Compound & Space group & Case & Method & Result \\
\hline
Rb$_2$LiAlAs$_2$ & P-4m2 & - & HSE06+D3 & cell volume per atom 23.9 Å^3/atom \\
PbMg$_3$Be$_8$Te$_{12}$ & P1 & - & HSEsol & enthalpy of formation -0.54 eV/atom \\
Ag$_5$F & P-3m1 & - & r2SCAN & density ρ 9.66 g cm⁻³; decomposition energy ΔE$_d$ (compound minus competing phases) 4 meV/atom; E$_{coh}$ per atom 2.96 eV/atom; Fermi-level density of states 0.19 per eV per atom \\
Y8AuSc7O16(O2)8 & Cm & - & r2SCAN & cell volume per atom 11.9 Å^3/atom \\
Cs2ZnSnSe4 & I-42m & (100) surface & r2SCAN+rVV10 & surface formation energy 0.32 J/m^2 \\
Pb$_4$PtIr$_3$O$_{14}$ & R-3m & - & r2SCAN & cell volume per atom 12.4 Å^3/atom \\
Nd$_2$Ni$_2$Sn & Immm & (112) slab, non-spin-polarized & r2SCAN & work function Φ 3.44 eV \\
W$_3$ZnC$_2$N$_2$ & P6$_3$/mmc & - & r2SCAN & enthalpy of formation -0.30 eV/atom \\
Ca$_2$HgGa & Fm-3m & - & r2SCAN & magnetic moment per atom 0.00 μB per atom \\
sodium pentafluoroorthotellurate (NaTeOF$_5$) & P1 & - & r2SCAN+rVV10 & self-trapping energy E$_{ST}$ of a hole 1.43 eV; ε$_{STH}$ − ε$_{VBM}$ 2.91 eV \\
Li$_3$Ti$_3$Ta$_5$Ir$_8$Si$_8$ & Amm2 & - & r2SCAN & density ρ 11.25 g cm⁻³; decomposition energy ΔE$_d$ (compound minus competing phases) 35 meV/atom; E$_{coh}$ per atom 6.52 eV/atom \\
CsPt$_2$Sn & P6$_3$/mmc & - & r2SCAN & enthalpy of formation -0.39 eV/atom \\